DFT results

Task: estimate the PET-OMAD-S (machine-learned potential) result for ZnWO4 (space group P1).
Answer: total-energy difference E − E(ordered P2/c) 100.9 meV/atom

Task: estimate the MEAM (force field) result for orthorhombic MoPt (space group Pmma, orthorhombic) (+3% equibiaxial strain in (001)).
Answer: volume 15.4 Å3/atom

Q: What does LDA give for C4H3P3 (space group Pc) (remark: doubtful: it includes the strain energy of another functional's geometry)?
A: The E_form is 0.44 eV per atom.

Task: estimate the HSE06 result for trigonal PtSnMoS6 (space group P3m1, trigonal) (remark: doubtful: it includes the strain energy of another functional's geometry).
Answer: E_form -0.39 eV per atom